Calculated properties

- Sr-Ag-Ga-Sn compound Sr₂Ag₄GaSn₃ (C222), Sb_Sn (4-fold site), 1 in every 9 substituted: r2SCAN-L (remark: doubtful: it includes the strain energy of another functional's geometry) substitutional energy -0.3 eV
- Y6BiP2Te3 (P-1), Sc substituting for Y (next to 1 Bi, 2 P and 3 Te), 1 in 18: MACE-MPA-0 (machine-learned potential) substitutional energy 0.6 eV
- AgP2BiS6 (P-1), Se substituting for S (site 2 of 6), 1 in 24: DFT-r2SCAN substitutional energy 0.2 eV
- Ti3GaC (R-3m), Pb substituting for Ga, 1 in 7: DFT-r2SCAN substitutional energy 0.9 eV